We ran hybrid DFT (HSE06) on neptunium disilicide in C2/c, monoclinic ((001) plane strained biaxially by +4.5%) and found that its magnetization M is 0.0 μ_B/atom.
When AgTlO2 in R-3m (+1.2% biaxial strain in the (11-20) plane) is calculated with SCAN+rVV10, the density of states N(E) averaged over approximately EF ± 0.2 eV is 0.229 states/eV per atom and the mean Fermi speed is 2.213 10⁵ m/s.
When Y2Co6Al3B in P-6m2, hexagonal (in the Y2Ir6Al3B lattice) is calculated with mTASK, the magnetization M is 0.7 μ_B/atom.
We ran DFT (PBEsol) on Nb4V2Mo3 in P-3m1 (-2% biaxial strain in the (0001) plane) and found that its mean atomic volume is 16 Å³/atom.
When TiTa2CrN4 in R3m is calculated with DFT-LDA, the density of states N(E) averaged over approximately EF ± 0.2 eV is 0.453 states/eV per atom, the electron spin polarization in an energy window around EF is 2.01 % and the max. atomic spin moment ms is 1.972 Bohr magnetons.
We ran DFT (PBEsol) on CoPt4Ni3 in I4/mmm, tetragonal and found that its lattice parameter along the a axis is 3.784 angstrom, its c-axis lattice parameter is 14.38 angstrom, its density is 16.38 g/cm^3 and its mean NN distance is 2.604 angstrom.
When AgBiS in P1, triclinic is calculated with DFT (r2SCAN), the density is 7.288 g/cm^3, the mean NN distance is 2.535 angstrom, the lattice parameter along the a axis is 4.414 angstrom, the unit cell dimension b is 5.839 angstrom, the c-axis lattice parameter is 6.381 angstrom and the Ag-site bond length averaged over the 3 nearest neighbours is 2.536 angstrom.
We ran DFT (PBEsol) on Sc3Ga2Al3P8 in Cmm2, orthorhombic ((001) plane strained biaxially by -0.8%) (remark: doubtful) and found that its direction-averaged hole mass mh (harmonic mean) is 1.148 m_e.
When ordered YIn0.75Ga0.25O3 in P-1, triclinic is calculated with hybrid DFT (HSE06) (remark: doubtful: it includes the strain energy of another functional's geometry), the formation enthalpy is -2.7 eV/atom.
We ran TM on HfZrSbP in P-6m2 and found that its formation enthalpy is -1.2 eV/atom.
When kesterite copper cadmium germanium selenide in I-4, tetragonal is calculated with hybrid DFT (HSE06), the density is 5.550 g/cm^3, the mean NN distance is 2.438 angstrom, the lattice parameter along the a axis is 5.724 angstrom, the c-axis lattice parameter is 11.47 angstrom and the Cd-site bond length averaged over the 4 nearest neighbours is 2.639 angstrom. In the lab, Cu2CdGeSe4 (stannite, I-42m) shows a density of 5.707 g/cm³ (300 K, X-ray).
We ran hybrid DFT (HSE06) on CdPbCl6 in R-3, rhombohedral and found that its calculated lowest direct bandgap is 2.226 eV, its Hill shear modulus is 11.77 GPa, its VRH-averaged elastic modulus E is 29.60 GPa, its second-order elastic constant C11 is 30.95 GPa, its second-order elastic constant C12 is 8.49 GPa and its second-order elastic constant C13 is 16.56 GPa.
We ran r²SCAN+rVV10 on Sn2MnTe4 in R-3m, rhombohedral and found that its formation enthalpy is -0.3 eV/atom.
When Ti5TaCo6 in Cmmm is calculated with BEEF-vdW, the density of states N(E) averaged over approximately EF ± 0.4 eV is 1.083 states/eV per atom, the electron spin polarization in an energy window around EF is 27.40 % and the max. atomic spin moment ms is 1.085 Bohr magnetons.
When NiNO2F6 in Cmmm is calculated with HSE06+D3(BJ), the max. atomic spin moment ms is 0.354 Bohr magnetons.
We ran rVV10 on GaNF in C2/m and found that its lattice parameter along the a axis is 5.191 angstrom, its unit cell dimension b is 4.972 angstrom, its c-axis lattice parameter is 9.059 angstrom, its density is 3.010 g/cm^3, its mean NN distance is 1.784 angstrom and its ∠(a, c) of the conventional cell is 104.1 °.